First-principles data

Q: What does rev-vdW-DF2 give for Ti(NH3)Br* → Ti(HBr)(NH2)* on N/Ti-terminated TiN(100) (remark: this method missed its lab check; a lower path, on which other bonds change too, may exist)?
A: The activation barrier from the adsorbed reactant is 2.39 eV.

Q: What does r²SCAN + Boltzmann transport with a constant mean free path give for Lu3Ir2Ge3 [Cmcm] (r2SCAN-optimized geometry with lattice parameters a < b < c) (remark: not checked against measurements)?
A: The transverse orbital magnetoresistance Δρ/ρ (averaged over three axes, with field times mean free path at 100 T nm) is 1.4 %, the transverse orbital magnetoresistance Δρ/ρ (averaged over three axes, with field times mean free path at 1000 T nm) is 39 %, the longitudinal orbital magnetoresistance Δρ/ρ (averaged over three axes, with field times mean free path at 100 T nm) is 0.52 % and the longitudinal orbital magnetoresistance Δρ/ρ (averaged over three axes, with field times mean free path at 1000 T nm) is 9.1 %.

Q: What does rev-vdW-DF2 give for CCCHCHCHCC* + O* → CCCHCCHCC* + OH* on Ru(10-15) (remark: this method missed its lab check)?
A: The activation barrier from the separately adsorbed reactants is 1.46 eV.

Task: estimate the transition-state theory on RPBE//r²SCAN+rVV10 result for the reaction Ge2H6(g) → GeH3* + GeH3* (dissociative adsorption; the two halves go to facing atoms of two dimer rows) at whichever two nearby dimer atoms give the lowest path (bare Ge and bare Ge) on clean Ge(001)-(2×1) (lateral cell area of 2.56 nm²) (remark: r2SCAN+rVV10 missed its lab check on barriers).
Answer: log10 of the rate of crossing the barrier in s⁻¹ (from the gas at 1 Torr, per free site, 300 °C) -7.8, log10 of the rate of crossing the barrier in s⁻¹ (from the gas at 1 Torr, per free site, 400 °C) -6.4 and log10 of the rate of crossing the barrier in s⁻¹ (from the gas at 1 Torr, per free site, 500 °C) -5.4

Q: What does HSE06 give for one N atom replacing one O atom in a-InGaZnO4 cooled at a rate of 3 K ps⁻¹ (host O site (original neighbors: Ga 1.82 Å, Zn 1.91 Å, In 2.07 Å), Fermi level: CBM, references: 1/2 N2, 1/2 O2) (remark: a learned potential made the glass; not checked against measurements, and a related check on crystals missed; a single hole may be bound too weakly; one site in one model)?
A: The formation energy (charge 0) is 4.35 eV.

Q: What does harmonic transition-state theory on optB88-vdW//rev-vdW-DF2 give for the reaction Al(Me-amd)(CH3)* → Al(Me-amd)* + CH3* on Co(0001) (Me-amd: N,N'-dimethylacetamidinate) (remark: the same calculation in rev-vdW-DF2 missed its lab check on barriers)?
A: The log10 of the forward rate constant in s⁻¹ (200 °C) is -6.9, the log10 of the forward rate constant in s⁻¹ (300 °C) is -4.0, the log10 of the forward rate constant in s⁻¹ (400 °C) is -1.9 and the log10 of the backward rate constant in s⁻¹ (300 °C, per site at unit coverages) is -4.6.

Task: estimate the transition-state theory on CCSD(T)//PBE0-D3(BJ) result for the gas-phase reaction Mo(EtCp)(CO)2(NO) + NH3 → Mo(NH2)(CO)2(NO) + EtCpH (remark: not checked against measurements; the saddle lies below the separated products; the barrier from the reactants' complex may be much higher).
Answer: log10 of the rate per molecule in s⁻¹ under 100 Pa of the co-reactant (200 °C) -17.3, log10 of the rate per molecule in s⁻¹ under 100 Pa of the co-reactant (300 °C) -13.9 and log10 of the rate per molecule in s⁻¹ under 100 Pa of the co-reactant (400 °C) -11.5

Task: estimate the r2SCAN result for polar orthorhombic (Pca21) Hf0.5Zr0.5O2 with Ti on 6.25% of the cation sites ((001) film at +1% biaxial strain, one quasi-random Hf15Zr15Ti2O64 cell, uniform polarization reversal through the tetragonal structure) (remark: not checked against measurements; the tetragonal structure is distorted).
Answer: energy of the reversed state relative to the start, with the dopants left in place 3.0 meV per formula unit and spontaneous polarization (half the charge switched along c) 45.1 μC/cm²

Task: estimate the scalar-relativistic MP2 result for an isolated neutral Cr–Co atom pair (lowest state found, classical two-body scattering using the repulsive portion of V(R), COM collision energy) (remark: not checked against measurements; less sure, as one determinant describes the pair poorly; far from CCSD(T), as second order isn't enough).
Answer: momentum-transfer cross section (at 100 eV) 2.88 Å², momentum-transfer cross section (at 300 eV) 1.84 Å², momentum-transfer cross section (at 1000 eV) 1.01 Å² and momentum-transfer cross section (at 3000 eV) 0.531 Å²

Q: What does LDA on r²SCAN geometries give for slip by 1/2[110] on the (001) plane in iridium (Ir) [Fm-3m] (remark: not checked against measurements)?
A: The unstable stacking fault energy (relaxed only along the normal) is 1263 mJ/m².

Q: What does r2SCAN give for interstitial O in amorphous In-Ga-O with an In/Ga atomic ratio of 1/5 (site geometry at q = 0: peroxide, O(1)–Ga 1.88 Å, O(1)–In 2.13 Å, O(2)–Ga 1.96, 1.98 Å) (remark: a learned potential made the glass; not checked against measurements, and a related check on crystals missed; a single hole may be bound too weakly; one site in one model)?
A: The effective correlation energy U is 0.05 eV.

Task: estimate the scalar-relativistic ωB97M-V result for an isolated neutral Y–Tc atom pair (lowest state found, classical two-body scattering using the repulsive portion of V(R), COM collision energy) (remark: not checked against measurements).
Answer: momentum-transfer cross section (at 100 eV) 4.49 Å², momentum-transfer cross section (at 300 eV) 3.00 Å², momentum-transfer cross section (at 1000 eV) 1.71 Å² and momentum-transfer cross section (at 3000 eV) 0.890 Å²

Q: What does optB88-vdW//rev-vdW-DF2 give for the loss of one H atom from adsorbed CH2OH to the Rh(111) surface, leaving CHOH* and H* (remark: not checked against measurements)?
A: The reaction energy (each species adsorbed separately) is -0.12 eV.

Q: What does DD-RSH-CAM give for substitutional As on the Si site in β-trisilicon tetranitride [P63/m] (remark: this charge state isn't settled)?
A: The distance from the As atom to its nearest neighbour, N (charge -5) is 1.98 Å and the displacement of the As atom from the lattice site (charge -5) is 2.38 Å.

Task: estimate the optB88-vdW//r²SCAN+rVV10 result for the reaction tBuCOOH → O2CtBu* + H* (by O-H scission; tBuCOOH = pivalic acid) on a-Al2O3 with an OH site density of 7.2 sites/nm² (slab cell with a surface area of 1.11 nm²) (remark: r2SCAN+rVV10 missed its lab check on barriers; one patch of a glass that a learned potential made; the slab has a lower form).
Answer: transition-state energy (relative to the separated reactants) -1.23 eV

Task: estimate the B2GP-PLYP-D3(BJ)//ωB97X-D3(BJ) result for the gas-phase dissociative ionization e⁻ + ZnMe(SiCl3) → ZnMe⁺ + SiCl3 + 2 e⁻ (remark: not checked against measurements).
Answer: thermochemical threshold energy at 0 K 10.31 eV